Simulation summary

Calculations on a platinum substitutional on copper (PtCu) in red copper oxide (Cu2O) [Pn-3m] with r2SCAN with HSE06 band edges (remark: not converged with the cell's size) yield a zero-phonon line for electron capture in charge state +1 of 1.34 eV, a Franck–Condon shift for electron capture at charge +1 of 0.05 eV and a FWHM at 300 K of the luminescence from electron capture by a centre of charge +1 of 0.12 eV.
Calculations on the reaction O-H* + (O)2TaCl3* → (O)3TaCl2* + HCl (later ligand exchange; following O-H* + TaCl5 → O-TaCl4* + HCl and then O-H* + O-TaCl4* → (O)2TaCl3* + HCl; the grafted Ta is bonded to two O of the surface) on a-SiO2 surface, OH coverage 4.1 nm⁻² (1.45 nm² slab cell) with transition-state theory on ωB97M-V//r2SCAN+rVV10 (remark: r2SCAN+rVV10 missed its lab check on barriers; may be largely strain; one patch of a glass that a learned potential made) yield a log₁₀ of the first-order rate constant for barrier crossing at 100 °C, in s⁻¹ of -2.9, a log₁₀ of the first-order rate constant for barrier crossing at 200 °C, in s⁻¹ of 0.3, a log₁₀ of the first-order rate constant for barrier crossing at 300 °C, in s⁻¹ of 2.3 and a log₁₀ of the first-order rate constant for barrier crossing at 400 °C, in s⁻¹ of 3.8.
Calculations on the reaction TiBr4* + H* → TiBr3* + HBr* on Al-terminated γ-TiAl(110) with harmonic transition-state theory on RPBE//rev-vdW-DF2 (remark: only an estimate, as no saddle converged) yield a log10 of the forward rate constant in s⁻¹ at 200 °C, per site at unit coverages of -4.6, a log10 of the forward rate constant in s⁻¹ at 300 °C, per site at unit coverages of -1.2 and a log10 of the forward rate constant in s⁻¹ at 400 °C, per site at unit coverages of 1.1.
Calculations on the reaction Si-CH3 + NH3 → Si-NH2 + CH4 of one molecule with one Si-CH3 bond in Si30C10O55H30 supercell representing OSG (SiCOH) with 1 terminal methyl per 3 Si (a single 1.83 Å bond, picked for its low product energy, between the attacked Si (bound to 3 O, 1 C) and the leaving C (bound to 3 H, 1 Si, angles to the bond 109°, 112°, 113°)) with r2SCAN+rVV10 (remark: this method missed its lab check on reaction energies; the glass is a bond-switching model) yield a reaction free energy (25 °C, 1 bar of each gas, by-product in the gas phase) of -0.85 eV, a reaction free energy (400 °C, 1 bar of each gas, by-product in the gas phase) of -0.82 eV and a reaction free energy (900 °C, 1 bar of each gas, by-product in the gas phase) of -0.78 eV.
With TASK, we obtain for an O vacancy near the interface of monoclinic HfO2(001) on amorphous SiO2 (1.7 Å into the monoclinic HfO2 from interface 2, at a site bonded to 3 Hf) (remark: one site in one model; not converged with the cell's size; the same calculation in HSE06 missed its lab check) a +2/+1 transition energy with respect to the valence-band top of monoclinic HfO2 of 3.57 eV.
With ωB97M-V//PBE0-D3(BJ), we obtain for the gas-phase reaction SnMe3(SiMe3) → SnMe3 + SiMe3 a bond dissociation enthalpy at 298 K of 287.0 kJ/mol, a ΔG (298 K, 1 bar) of 236 kJ/mol, a ΔG (500 K, 1 bar) of 200 kJ/mol and a ΔG (700 K, 1 bar) of 164 kJ/mol.
With ωB97M-V//r2SCAN+rVV10, we obtain for the ligand transfer F* + In(CH3)3 → CH3* + InF(CH3)2, which hands CH3 to a top La atom (originally bonded to 9 F) on LaF3(0001) (1.33 nm² cell) (remark: r2SCAN+rVV10 missed its lab check on barriers; a higher saddle may lie on the way; no saddle was found) an overall barrier including desorption (largest rise from any state to a later one) of 2.79 eV.
With transition-state theory with Eckart tunneling on ωB97M-V//ωB97X-D3(BJ), we obtain for the gas-phase reaction SiCl(CH3)3 + Si(NH2)3 → Si(CH3)3 + SiCl(NH2)3 (second reactant: a molecular model of a K centre, which is a threefold Si with an unpaired electron; surface modeled: silicon nitride) (remark: not checked against measurements) a log10 of the reaction efficiency k/k_coll at 100 °C in the high-pressure limit of -14.0, a log10 of the reaction efficiency k/k_coll at 200 °C in the high-pressure limit of -12.3, a log10 of the reaction efficiency k/k_coll at 300 °C in the high-pressure limit of -11.2 and a log10 of the reaction efficiency k/k_coll at 400 °C in the high-pressure limit of -10.4.
With HSE06-D3(BJ)//r2SCAN+rVV10, we obtain for the reaction N-H* + HfCl4 → N-HfCl3* + HCl at a full inhibitor layer of benzotriazole (bound by benzotriazole + NH2* → C6H4N3* + NH3; 3.4 per nm²), less one molecule per cell, on amorphous Si3N4 with 4.3 NH2 and 4.3 NH per nm² (1.16 nm² cell) (remark: not checked against measurements; from a constrained structure, not a true saddle; its edge-sharing tetrahedra may be unusually reactive; one patch of a glass that a learned potential made; the slab has a lower form) an E_TS − E(separated reactants) of -0.30 eV, a transition-state energy relative to the adsorbed state of 1.25 eV and a change in transition-state energy due to the inhibitor (inhibited − uninhibited, most favorable site on each) of 1.20 eV.
Calculations on the gas-phase dissociative ionization e⁻ + GaMe3(NCMe) → GaMe3 + MeCN⁺ + 2 e⁻ (NCMe: acetonitrile) with B2GP-PLYP-D3(BJ)//ωB97X-D3(BJ) (remark: not checked against measurements) yield a thermodynamic threshold (T = 0 K) of 12.54 eV.
Calculations on substitutional defect Sn_Ga in an unsupported GaSe sheet one monolayer thick with r2SCAN+rVV10 + SOC (remark: such values missed their lab check) yield a donor level (+/0) above E_v of 1.52 eV, a donor level (+/0) below E_c of 1.04 eV, an ε(+1/0) − E_vac of -4.53 eV, an acceptor level (0/-) above E_v of 2.05 eV, an acceptor level (0/-) below E_c of 0.52 eV and an ε(0/-1) − E_vac of -4.01 eV.
Calculations on the Si(OSiH3)2(NH2)-OSiH3 + HF2⁻ reaction in water (Si–O cleavage, silicon oxynitride cluster model) (3 additional explicit H₂O, etchant at 1 mol L⁻¹, alternative pathway (associative) rather than the lowest found) with ωB97M-V/C-PCM//B3LYP-D4 (remark: this method missed its lab check) yield a maximum Gibbs energy rise from the reactants or any minimum to a later transition state at 25 °C of 79.9 kJ/mol.
With rev-vdW-DF2 on r2SCAN+rVV10 geometries, we obtain for one HF molecule in fluorine-doped silicate glass (SiOF) with 7 at% F (Si36F8O68 supercell) (most stable location in one simulation box, center-to-nearest-atom distance in undisturbed glass: 2.51 Å, shortest contact: H···F 1.76 Å) (remark: not checked against measurements; the glass is a bond-switching model) a solution energy E_sol (gas-phase reference, negative = bound) of -0.32 eV.
With RPBE on rescaled r2SCAN geometries, we obtain for a free-standing (110) slab, 1.81 nm thick, of moly disilicide (MoSi2) [I4/mmm] (8 atomic layers thick, top surface covered by an ordered hydrogen overlayer at 5.6 atoms nm⁻²) a Fermi-level DOS normalized per conductor atom of 0.219 states/(eV atom).
With harmonic transition-state theory on optB88-vdW//rev-vdW-DF2, we obtain for the reaction MoO(NH)Cl2* → MoO(HCl)NCl* on Mo/N-terminated β-Mo2N(001) (remark: the same calculation in rev-vdW-DF2 missed its lab check on barriers; a bond is so stretched that an adsorbate may be little more than its pieces) a common logarithm of the rate constant of the back reaction in s⁻¹ at 300 °C of 11.5.
Calculations on bare Cu(111) following hydrogen adsorption, 9.1 × 10¹⁴ cm⁻² H added (lateral cell area of 0.66 nm²) with rev-vdW-DF2//r2SCAN+rVV10 (remark: r2SCAN+rVV10 missed its lab check on level shifts) yield a surface work function of 5.04 eV and a work function change relative to the unmodified surface of -0.02 eV.